DFT results

## ordered In0.5Al0.5P0.5As0.5 (space group Pmm2, orthorhombic)
PET-OMAD-S (machine-learned potential) results
cell volume per atom: 24.0 Å³/atom

## BaAg2TlSe4 (space group I-42m)
PET-OMAD-S (machine-learned potential) results
Hill-averaged shear modulus GH: 16.49 GPa
VRH Young's modulus: 44.02 GPa
stiffness matrix element C11: 91.14 GPa
stiffness matrix element C12: 58.31 GPa
stiffness matrix element C13: 26.82 GPa
stiffness matrix element C33: 42.77 GPa

## IrSbTe (space group P21/c, monoclinic)
PET-MAD-S 1.6 (machine-learned potential) results
bulk modulus: 114 GPa

## Pd2PtC2 (space group C2)
DFT (r2SCAN) results
formation enthalpy: 0.76 eV atom⁻¹

## Zn2MgSSe2 (space group Imm2, orthorhombic)
DFT-PBEsol results
bulk modulus: 62 GPa

## TiSi2O6 (space group C2, monoclinic)
GW (G0W0@PBEsol) results
theoretical smallest direct gap: 7.370 eV

## VZrSi2O7 (space group C2, monoclinic), ferromagnetic order
mBEEF results
maximum local spin moment: 2.671 μB

## Pd6Mg2B (space group Fm-3m, cubic), +3% uniaxial deformation along [110], cell otherwise fixed
SevenNet-l3i5 (machine-learned potential) results
strain energy: 7.071 meV per atom
applied uniaxial stress (σ > 0 for tension): 4.835 GPa